Computed values

mBJ gives CsRb<sub>2</sub>MnO<sub>4</sub> (I-4) a largest atomic spin magnetic moment of 1.384 Bohr magnetons.
r2SCAN+SOC predicts that Rb<sub>5</sub>RhSeO<sub>2</sub> (P4/mmm) has a largest atomic spin magnetic moment of 1.396 Bohr magnetons and a max. abs. orbital moment on a single atom of 0.020 Bohr magnetons.